Within DFT-r2SCAN, Ca2Cu3AuGa4 (P-4m2) is found to have a states at Fermi level with spin-orbit coupling of 0.42 per eV per atom. Within DFT-r2SCAN, M'-type TaDyO4 is found to have a mean electron effective mass of 1.90 electron masses. Within r²SCAN shifted to the HSE06 gap, Sm10S19 (P42/n) is found to have a refractive index at 589 nm (across c) of 3.23 and a refractive index at 589 nm (along c) of 2.85. Fe3Ni3Pt2 (Pmmm) was studied in DFT-r2SCAN (remark: metallic, and in good metals electrons carry most of the heat), where its bulk over shear modulus equals 2.15, its longitudinal sound speed equals 5.26 km/s, its transverse sound speed equals 2.82 km/s, its mean sound speed equals 3.15 km/s, its Debye temperature equals 404 K and its minimum lattice thermal conductivity equals 1.1 W/(m K). USrTl2Br8 (P-1, no. 2) was studied in r²SCAN+U, where its energy above hull equals 49 meV/atom and its density equals 4.84 g/cm³. In4Pd2Sc3 (P-6, no. 174) was studied in DFT-r2SCAN, where its elastic constant (C11) equals 164 GPa, its elastic constant (C12) equals 61.3 GPa, its elastic constant (C13) equals 68.4 GPa, its elastic constant (C33) equals 115 GPa and its elastic constant (C44) equals 66.4 GPa. Within r²SCAN+U, NiCr2V3P6O24 (P1, no. 1) is found to have a site moments (Ni) of 1.72 μB. Al2AuRu (P4/mmm, no. 123) was studied in DFT-r2SCAN, where its electrons per atom (filled shells, Ru 4d) equals 7.7, its band centre from the Fermi level (filled shells, Ru 4d) equals -3.01 eV, its electrons per atom (filled shells, Au 5d) equals 9.6, its band centre from the Fermi level (filled shells, Au 5d) equals -6.24 eV, its electrons per atom (filled shells, Al 3p) equals 2.2 and its band centre from the Fermi level (filled shells, Al 3p) equals -4.93 eV.